Calculated properties

Calculations on Pd₂PtAu [R3m] with r2SCAN meta-GGA yield a Pd 4d orbital occupancy per atom of 9.3, an occupied Pd 4d band center relative to the Fermi level of -2.33 eV, a Pt 5d orbital occupancy per atom of 8.9, an occupied Pt 5d band center relative to the Fermi level of -3.04 eV, an Au 5d orbital occupancy per atom of 9.7 and an occupied Au 5d band center relative to the Fermi level of -4.15 eV.
With r2SCAN meta-GGA, we obtain for La₂Sn [I4/mmm] a CIELAB lightness L* of 79, an a* value of 2, a CIELAB b* (+ yellow, − blue) of -2 and a CIELAB chroma C* of 3.
With r2SCAN meta-GGA, we obtain for Hf₆CuGa₂ [P6̄2m] an elastic stiffness constant C11 of 218 GPa, an elastic stiffness constant C12 of 82.1 GPa, an elastic stiffness constant C13 of 89.2 GPa, an elastic stiffness constant C33 of 195 GPa and an elastic stiffness constant C44 of 87.0 GPa.
Calculations on BaErF₅ [C2/c] with r2SCAN meta-GGA yield a Ba 5p orbital occupancy per atom of 5.9, a barycentre of the filled part of the Ba 5p band referenced to the valence band edge E_v of -8.23 eV, an Er 5d orbital occupancy per atom of 1.0, a barycentre of the filled part of the Er 5d band referenced to the valence band edge E_v of -2.10 eV, a F 2p orbital occupancy per atom of 5.7 and a barycentre of the filled part of the F 2p band referenced to the valence band edge E_v of -1.23 eV.
With r2SCAN meta-GGA, we obtain for VNi₁₄Si [P4/mmm] a mean Bader effective charge Q_B of V of 1.14 e, a mean Bader effective charge Q_B of Ni of -0.11 e and a mean Bader effective charge Q_B of Si of 0.44 e.
Calculations on Ca₃MoO₆ [R3̄] with r2SCAN shifted to the HSE06 gap yield a direct absorption onset at α = 1 μm⁻¹ of 4.13 eV, a calculated blueshift of the absorption onset from the bandgap of 0.11 eV, a direct absorption onset at α = 10 μm⁻¹ of 4.35 eV, a linear absorption coefficient (direct transitions, 589 nm) of 0.00 per μm and a theoretical maximum power conversion efficiency of a 0.5 μm thick solar cell from direct absorption of 0.0 %.
Calculations on C₁₇H₁₀F₅FeNO [P2₁] with r2SCAN+rVV10 yield a mean Bader effective charge Q_B of N of -1.30 e, a mean Bader effective charge Q_B of H of 0.14 e, a mean Bader effective charge Q_B of Fe of 0.83 e, a mean Bader effective charge Q_B of C of 0.21 e, a mean Bader effective charge Q_B of O of -1.21 e and a mean Bader effective charge Q_B of F of -0.67 e.
With r2SCAN+rVV10, we obtain for Rb₃BaCe₂S₆ [C2/m] a calculated energy band gap of 0.00 eV.
Calculations on MgCoF6 [P-31c] with r2SCAN+U yield an average spin moment m_s per Co site including the moments it induces of 1 μB.
Calculations on NaLiBaSn [F-43m] with r2SCAN meta-GGA yield an intensity reflection coefficient at 450 nm of 43 %, an intensity reflection coefficient at 550 nm of 39 %, an intensity reflection coefficient at 633 nm of 39 % and an intensity reflection coefficient at 650 nm of 39 %.
Calculations on the 193Ir Mössbauer parameters of Zr₃IrAl₃ [Cmcm] with r2SCAN meta-GGA yield a δ(Ir) relative to metallic Ir of 0.98 mm/s.
With HSE06 hybrid DFT, we obtain for yttrium orthoborate (YBO₃) [Ama2] a calculated energy band gap of 6.36 eV.
With r2SCAN+U, we obtain for trinickel tellurate (Ni₃TeO₆) [R3] a VB1–VB2 splitting in the spin channel of the VBM of 0.00 eV.
With r2SCAN meta-GGA, we obtain for Na₂HfWO₆ [R3̄] an E_above_hull of 34 meV per atom, a cohesive energy E_c of 6.10 eV/atom, a crystal density of 7.00 g/cm3 and a heat of formation with spin-orbit effects included of -2.737 eV/atom.
Calculations on Nb₂AuGa₃ [P6₃/mmc] with r2SCAN meta-GGA yield a wavelength of the reflectance dip of 700 nm and a reflectivity at the bottom of the spectral dip of 49 %.
Calculations on AgPdO(PO₄) [P1̄] with r2SCAN meta-GGA yield a NN P–O separation of 1.53 Å, a NN Pd–O separation of 1.91 Å and a NN Ag–O separation of 2.14 Å.
With r2SCAN meta-GGA, we obtain for Gd₃NSe₃ [Pnma] an elastic stiffness constant C44 of 40.1 GPa, an elastic stiffness constant C55 of 36.6 GPa and an elastic stiffness constant C66 of 19.7 GPa.
Calculations on Fr2AgPuBr6 [Fm-3m] with r2SCAN+U yield an atomic volume of 37.5 A^3/atom.
Calculations on Y₂Zn₅Al [Cmcm] with r2SCAN meta-GGA yield an Im ε_inter at ħω = 3 eV of 13 and an Im ε_inter at ħω = 5 eV of 7.6.
Calculations on Ti₂Pd₂InBi [I4̄2d] with r2SCAN meta-GGA yield an atomic volume of 20.3 A^3/atom.
With r2SCAN meta-GGA, we obtain for Y₆GeC₂S₃ [C2/m] a formation enthalpy of -1.54 eV/atom.
Calculations on Sc₃Ir [Immm] with r2SCAN meta-GGA yield an intensity reflection coefficient at 450 nm of 43 %, an intensity reflection coefficient at 550 nm of 49 %, an intensity reflection coefficient at 633 nm of 51 % and an intensity reflection coefficient at 650 nm of 51 %.
Calculations on CsH4I3 [C2/m] with r2SCAN+rVV10 yield a mean Bader atomic volume of cesium of 39.5 Å³, a mean Bader atomic volume of hydrogen of 10.4 Å³ and a mean Bader atomic volume of iodine of 51.9 Å³.
With r2SCAN+rVV10, we obtain for Mn2CrSe6 [C2/m] an elastic stiffness constant C46 of 12.1 GPa.
With r2SCAN with spin–orbit coupling, we obtain for K₃Tl(SO₄)₂ [P3̄m1] a spin splitting of the valence band of 0.00 meV, a k-linear spin-splitting coefficient of the valence band of 0.00 eV Å, an energy separation of the spin-split conduction bands of 0.00 meV and a spin-splitting parameter α of the conduction band of 0.00 eV Å.
Calculations on Hf₄FeZn [P4/mcc] with r2SCAN meta-GGA yield a magnetization M of 0.00 μB/atom.
With r2SCAN meta-GGA, we obtain for lanthanum oxysulphate (La₂O₂(SO₄)) [C2/c] a r²SCAN energy gap without spin-orbit interaction of 5.29 eV. In the lab, it shows a band gap of 5.3 eV (monoclinic).
Calculations on Cu₆Au₅Si [Immm] with r2SCAN meta-GGA yield a mean Bader effective charge Q_B of Cu of 0.27 e, a mean Bader effective charge Q_B of Au of -0.36 e and a mean Bader effective charge Q_B of Si of 0.17 e.
Calculations on InSCl [P2₁/c] with r2SCAN+rVV10 yield a G of 14.5 GPa, a Young's modulus (Y) of 36.9 GPa, a Poisson's ratio σ of 0.27, a crystal density of 4.12 g/cm3, an incompressibility K of 21.8 GPa and a universal anisotropy index A^U of 3.4.
Calculations on FeRu₃ [Pmm2] with r2SCAN meta-GGA yield a Fe 3d partial density of states at the Fermi level per eV per Fe atom of 0.49 and a Ru 4d partial density of states at the Fermi level per eV per Ru atom of 0.79.
Calculations on Sr2GaIrO6 [P21/c] with r2SCAN meta-GGA yield a magnitude of C_Q(Ga) of 16.1 MHz and a maximum gallium nuclear quadrupole resonance (NQR) frequency of 8.09 MHz.
Calculations on BaV2SiO8 [C2/m] with r2SCAN meta-GGA yield a CBM effective mass of 3.10 m_0.